rev-vdW-DF2//r²SCAN+rVV10 run on α-cristobalite SiO2(101) surface with a single-silanol density of 4.9 nm⁻², reaction O-H* + SiMe3(OMe) + H2O → O-SiMe3* + MeOH + H2O (first ligand exchange), 1.63 nm² slab cell (remark: r2SCAN+rVV10 missed its lab check on barriers) finished: activation barrier relative to the adsorbed state = 1.47 eV, relative energy of the transition state (zero = separated reactants) = 0.01 eV, Ea,rev (from adsorbed products) = 1.42 eV
RPBE//r²SCAN+rVV10 run on otherwise unpassivated Si(001)-(2×1) with Ge in the topmost layer, reaction SiHCl* → Si* + HCl(g) (elimination from an adsorbed fragment; the group's Cl leaves with one of its own H atoms) bridging neighbouring atoms of two dimers in one row (Ge and Ge), 2.36 nm² slab cell (remark: not checked against measurements; a lower path may exist; the products lie above the transition state; the saddle covers only part of the step) finished: activation barrier relative to the start of the reaction pathway = 1.09 eV, overall barrier height, largest energy difference between any state and a later, higher one, counting desorption = 1.30 eV
r²SCAN+rVV10 run on clean Si(001)-2×1, strained by −1.5% in its plane, reaction Si2H6(g) → SiH3* + SiH3* (dissociative adsorption; the two halves go to facing atoms of two dimer rows) at whichever two nearby dimer atoms give the lowest path (bare Si and bare Si), 2.29 nm² cell (remark: this method missed its lab check on barriers; a state with two lone dangling bonds may have a lower, spin-polarized form) finished: activation barrier relative to the adsorbed state = 0.52 eV, relative energy of the transition state (zero = separated reactants) = -0.11 eV, reverse barrier = 2.06 eV, overall barrier height, largest energy difference between any state and a later, higher one = 0.52 eV
HSE06-D3(BJ)//r²SCAN+rVV10 run on clean Ge(001)-(2×1) under +1.5% biaxial strain, reaction Ge2H6(g) → GeH3* + GeH3* (dissociative adsorption; the two halves go to the two atoms of one dimer) at whichever two nearby dimer atoms give the lowest path (bare Ge and bare Ge), 2.64 nm² slab cell (remark: r2SCAN+rVV10 missed its lab check on barriers; a lower path may exist) finished: activation barrier relative to the adsorbed state = 0.66 eV, relative energy of the transition state (zero = separated reactants) = -0.13 eV, reverse barrier = 2.01 eV, overall barrier height, largest energy difference between any state and a later, higher one = 0.66 eV